Computed values

Crystal; Symmetry; Functional; Energy above hull [meV/atom]; Cohesive energy [eV/atom]; Density [g/cm³]; Formation energy with spin-orbit coupling [eV/atom]
Hg2B12H12; P2_1/c; r2SCAN; 0.0; 4.11; 3.24; -0.134